compound, case, method, remark, result
As dangling bond (backed by two Ga) with S in place of the As near the interface of Al2O3 on As-terminated GaAs(001), "0.7 Å inside the GaAs from interface 1, where its top As-terminated (001) surface meets Al2O3", r2SCAN, one site in one model; one charge is only metastable; the carrier is trapped on other atoms nearby; the same calculation in HSE06 missed its lab check, energy of the +1/0 transition level relative to the valence-band edge of GaAs -0.29 eV
V_Ga near the interface of HfO2 with the (110) face of GaAs, "site 1.1 Å inside GaAs from interface 2, where the lower (110) face of GaAs meets HfO2, with 3 As and 1 O nearest neighbours", HISS, one site in one model; includes a wider rearrangement of the stack; the defect moves or rebonds away from this site; not converged with the cell's size; the same calculation in HSE06 missed its lab check, energy of the -1/-3 transition level relative to the valence-band edge of GaAs 1.14 eV